First-principles data

Pb2SSe (R-3m), (11-20) surface, 8.6 Å film
functional: PBEsol
remark: doubtful: it includes the strain energy of another functional's geometry
surface energy per unit area: 0.36 J/m2

ordered In₀.₄Ga₀.₄Al₀.₂P (11-20) surface (R3m, No. 160), t_film = 4.0 Å
functional: PET-OMat-S+D3(BJ) (machine-learned potential)
surface energy per unit area: 0.75 J/m2

ordered Na₀.₅Li₀.₅Ta₀.₅Nb₀.₅O₃ (R3, No. 146)
functional: WC
conduction-band effective mass: 1.01 m0

Ge₅C₃ (Cm, No. 8)
functional: PBEsol
heat of formation: 0.60 eV per atom

modderite (cobalt arsenide)
functional: PBEsol
density of electronic states g(E) within roughly 0.4 eV on either side of the Fermi level: 0.608 states/eV per atom
maximum site-projected spin moment: 0.214 Bohr magnetons

Ta2WMo2 (Fmmm)
functional: LDA
density of electronic states g(E) within roughly 0.2 eV on either side of the Fermi level: 0.541 states/eV per atom

ordered PtNiGe₀.₅Si₀.₅ (11-20) surface (P3m1, No. 156), t_film = 3.9 Å
functional: SevenNet-l3i5 (machine-learned potential)
surface energy per unit area: 1.32 J/m2

CdSnTe₃ (11-20) surface (R3m, No. 160), t_film = 6.6 Å
functional: r2SCAN
work function: 5.03 eV

ordered Al₁.₅Ga₁.₅As₂Bi (Cm, No. 8), neutral Ga-on-As antisite (Ga(As)) (site 2 of 2), 48-site supercell, all Δμ = 0 relative to the elemental phases
functional: MACE-MPA-0 (machine-learned potential)
E_f: 1.15 eV

ordered SrHf₀.₅Ti₀.₅O₃ (100) surface (I4/m, No. 87), t_film = 5.7 Å
functional: PBE
ionisation energy: 5.35 eV

HfSiTe (hafnium silicon telluride), substitutional Br impurity at the Te site (Br(Te)) in a sheet, biaxial ε∥ = +0.5%, doping level 1 in 8
functional: PBEsol
remark: doubtful
work function: 4.62 eV

Sn3SiGe4 (Cm), neutral Sn-on-Si antisite, under -0.5% of biaxial strain in the (11-20) plane (on the ordered crystal's own axes), 32-atom cell
functional: PBE
average displacement of first-nearest-neighbor atoms away from the defect site: 0.163 Å
largest displacement magnitude among host-lattice atoms: 0.206 Å

Al3P2As (P3m1), Ga substituting for Al (next to 4 P), 1 in 12
functional: HSE06
calculated max. energy gap near EF: 2.081 eV
calculated energy separation between the highest filled and lowest empty states: 2.081 eV

PtCuAl₃ (P3m1, No. 156), substitutional Ag impurity at the Pt site (Ag(Pt)), doped at 1 in 9, biaxially strained by +2% in the (0001) plane
functional: PET-OMat-S (machine-learned potential)
substitutional energy: 2.70 eV

PdTa₂S₃Se₃ (Cm, No. 8), free-standing 2D crystal, 1-layer-thick film
functional: PBE+D3(BJ)
heat of formation: -0.72 eV per atom

NaBiS₂ (sodium bismuth sulfide) (I4₁/amd, No. 141)
functional: MACE-MPA-0 (machine-learned potential)
volume per atom: 24.0 Å³ per atom

24R-SiC (R3m), N substituting for C (site 5 of 8), 12.5% N
functional: LAK
calculated energy separation between the highest filled and lowest empty states: 0.000 eV

Cu (copper), thin film exposing the (110) face, t ≈ 10 Å, outermost Cu atoms replaced with Rh
functional: PBE
work function: 4.81 eV

B4 magnesium sulfide (10-10) surface, t_film = 13.9 Å
functional: WC
remark: doubtful: it includes the strain energy of another functional's geometry
surface energy per unit area: 0.65 J/m2

SrMn2As2 (P-3m1), (11-20) surface, 5.9 Å film
functional: PBE
remark: not the ground state
net spin moment: 1.15 μB/atom

ordered TiPtGe₀.₅Si₀.₅ (R3m, No. 160), substitutional vanadium impurity at the Ti site (10-fold site), -0.8% biaxial strain in the (0001) plane (cubic {111}), 1 in 8 substituted
functional: AM05
calculated max. energy gap near EF: 0.558 eV
calculated energy separation between the highest filled and lowest empty states: 0.000 eV

ordered Sb₂Se₂.₅S₀.₅, free-standing 2D crystal
functional: HSE06@PBE
calculated band gap Eg: 1.37 eV

ilmenite lithium niobate (11-20) surface, t_film = 7.8 Å
functional: HSE06@PBE
calculated Eg^dir: 5.810 eV
experimental value: bulk LiNbO3 (R3c): smallest direct gap 4.0 eV (single crystal, 298 K, direct transition)

ordered Sc₀.₇₅Al₀.₂₅N (R-3m, No. 166)
functional: PBE
volume per atom: 10.8 Å³ per atom